formula & symmetry & system & functional & remark & result \\
\hline
bare tetragonal SrTiO3(001), TiO2-ended & - & ordered monolayer of the thiol C8H18S (R-SH → RS* + H*, R = octyl, H* on a surface anion), 3.3 molecules per nm², 1 per cell & BEEF-vdW on rev-vdW-DF2 geometries & not checked against measurements & energy of reaction per attached molecule starting from the unfunctionalised substrate and the gas (negative if downhill) -1.37 eV \\
reaction Ni(iPr-amd)2* → Ni(CH3CH(CH3)NC(CH2)NCH(CH3)CH3)(iPr-amd)* + H* on Ni/Si-terminated NiSi(111) precovered with 7.8 Ni per nm² & - & 1.54 nm² cell, iPr-amd: N,N'-diisopropylacetamidinate & r²SCAN+rVV10//rev-vdW-DF2 & the same calculation in rev-vdW-DF2 missed its lab check on clean surfaces' barriers; the surface itself rearranges; close to its periodic image, so may depend on the cell's size & activation barrier relative to the adsorbed reactant 0.71 eV; transition-state energy relative to the gas-phase reactant -3.85 eV \\
Ru(CH$_2$CHCH$_2$)$_2$* → Ru(CH$_2$CHCH$_2$)(CH$_2$CCH$_2$)* + H* on Ru(0001) & - & - & rev-vdW-DF2 & this method missed its lab check & activation barrier relative to the adsorbed reactant 0.46 eV \\
interstitial W in amorphous HfO$_2$ & - & mean over cells' lowest sites & HSE06 on r²SCAN geometries & not checked against measurements; a learned potential made the glass & E(+6/+5) - E$_{VBM}$ 2.43 eV; E(+2/0) - E$_{VBM}$ 3.91 eV \\
InF3(01-12) & - & ligand transfer F* + SiBr4 → Br* + SiFBr3, which hands Br to a top In atom (originally bonded to 6 F), 1.17 nm² cell & RPBE//r²SCAN+rVV10 & r2SCAN+rVV10 missed its lab check on barriers; a more strongly bound state lies off this path & largest cumulative energy rise from any state to a later one on the reaction and desorption pathway 0.94 eV \\
zircon-type ZrSiO$_4$ & - & Li dopant on a Zr site & G0W0@r²SCAN + r²SCAN relaxation energies & the host's gap may be too narrow; the carriers probably lie mostly on the host's atoms; not converged with the cell's size; not checked against measurements & E(0/-1) - E$_{VBM}$ 0.29 eV \\
acid dissociation [TeO(C$_2$H$_4$NO$_2$)(OH)$_4$]⁻ ⇌ [TeO$_2$(C$_2$H$_4$NO$_2$)(OH)$_3$]²⁻ + H⁺ in aqueous solution & - & ligand, in any protonation state: glycinate & DLPNO-CCSD(T)/CBS//B3LYP-D4 plus ωB97M-V/SMD solvation with no outer waters and a literature proton hydration energy & the same calculation in ωB97M-V/SMD missed its lab check; the method's mean absolute error on like measurements is 4.4 log units & pKa (25 °C) 13.5 \\
reaction Ru(Me-amd)2(CO)2* → Ru(CH3NC(CH3)NCH2)(Me-amd)(CO)2* + H* on Al-terminated RuAl(100) precovered with 2.5 CH3 per nm² & - & 1.61 nm² cell, Me-amd: N,N'-dimethylacetamidinate & RPBE//rev-vdW-DF2 & the barrier may be far too high, as the path may not begin at the reactant's lowest pose; any barrier to entering the layer is left out & transition-state energy relative to the gas-phase reactant 1.48 eV \\
reaction 3 RhCl(PF3)2(g) + 11/4 Si2H6(g) → Rh3Si4(s) + 6 PF3(g) + 3/2 SiCl2(g) + 33/4 H2(g) & - & - & r²SCAN+rVV10//rev-vdW-DF2 & this method missed its lab check, putting depositions too far uphill & reaction energy without zero-point or thermal corrections -5.03 eV; Gibbs reaction energy at 200 °C, all gases at 1 bar each -11.40 eV; Gibbs reaction energy at 300 °C, all gases at 1 bar each -12.57 eV; Gibbs reaction energy at 400 °C, all gases at 1 bar each -13.74 eV \\
isolated slab with 6 metal-atom layers built from bulk P42/nmc Hf$_{0.5}$Zr$_{0.5}$O$_2$ in the (110) orientation & - & indexed on a 3.6 × 3.6 × 5.2 Å cell, Hf and Zr in alternate planes, with 2 H2O taken up on each face per 26 Å² cell & r²SCAN on r²SCAN+rVV10 geometries & the same calculation in r2SCAN+rVV10 missed its lab check; the bare film is only metastable; it may have no barrier to the lower form; only metastable & ΔE per adsorbed H$_2$O with respect to the clean film (negative when adsorption is favored) -1.793 eV \\
hydroxylated hexagonal La2O3(0001), with 10.0 OH per nm² & - & etch step HF(g) → F (on 1 La) + H (on 1 OH), with the surface's La-O parted (HF splitting its H-F bond, starting over La and O), 1.20 nm² cell & r²SCAN+rVV10 & the surface has many forms, and lower ones may exist; the surface is metastable, as it has a lower form & HOMO level of the slab before the etch step (E$_{vac}$ = 0) -4.61 eV; position of the slab's lowest empty level prior to reaction, with the vacuum level set to zero -0.85 eV; change in surface-normal dipole per cell with products adsorbed vs. the pre-reaction surface (outward positive) -0.23 e Å \\
AlP (F-43m) at a substitutional S doping level of 7.6×10²⁰ cm⁻³ (P-site dopant fraction x = 3.12%) & - & periodic array of neutral dopants, at the undoped r2SCAN lattice, no spin-orbit coupling & LAK on r²SCAN geometries & the same calculation in HSE06 missed its lab check & Fermi level position with respect to the valence band edge (E$_F$ − E$_v$) 2.727 eV; m*$_{opt}$ (electrons) 0.452 m₀; unscreened plasma energy ħω_p 1.52 eV \\
MgO & Fm-3m & N on O's site next to N on O's site, charge +2, D2h symmetry, local vibrational mode: the highest of 2, mainly a stretch of N-N & r²SCAN & its lab check passed, but had no case like this & harmonic frequency ω 1319 cm⁻¹; vibrational frequency in the harmonic approximation with both defect N atoms labeled as ¹⁵N rather than ¹⁴N 1275 cm⁻¹ \\
the reaction HI* → H* + I* on Ir(111) precovered with 7.8 CO per nm² & - & 1.03 nm² cell & harmonic transition-state theory on r²SCAN+rVV10//rev-vdW-DF2 & the same calculation in rev-vdW-DF2 missed its lab check on clean surfaces' barriers; the layer rearranges into a higher form than its reference, and a lower one may exist; the saddle is mainly another motion than the bond's breaking & lg(k$_{rev}$/s⁻¹) at 300 °C, site-normalised, unit coverages -2.6 \\
Ni2Al3 & P-3m1 & Cu migration by the vacancy mechanism, on Ni's site, paired with a vacancy of Ni & RPBE on r²SCAN geometries & not checked against measurements & vacancy–solute binding energy, positive for attraction 0.04 eV \\
single Hf atom adsorbed at an A-type, square-microfaceted step of Al(111) & - & - & GGA-PBEsol & the adatom is metastable, as it's lower once it enters or rearranges the surface & E(step foot) − E(terrace) -1.235 eV \\